Simulation summary

wurtzite aluminum nitride, B_Al–Ga_Al pair, charge +1, spin 1/2, about C1 symmetry, nucleus: N with 3 Al at 1.88 to 1.90 Å, with the most spin / r²SCAN on HSE06 geometries (remark: in a test radical the isotropic part was over 25% off the all-electron value) / ¹⁴N isotropic hyperfine coupling constant 47.0 MHz / ¹⁴N anisotropic hyperfine constant b (A∥ = a + 2b) 36.4 MHz
wurtzite gallium(III) nitride, Li_Ga–Zn_Ga pair, charge -1, spin 1, about Cs symmetry, nucleus: N with 2 Ga at 1.92 Å, 1 Zn at 2.00 Å and 1 Li at 2.19 Å, 3.56 Å from the atom with the most spin / DD-PBE0 on HSE06 geometries / ¹⁴N isotropic hyperfine coupling constant 11.4 MHz / ¹⁴N anisotropic hyperfine constant b (A∥ = a + 2b) 16.9 MHz / quadrupolar coupling constant C_Q for nitrogen-14 4.32 MHz / Voronoi spin population of the atom 0.737 electrons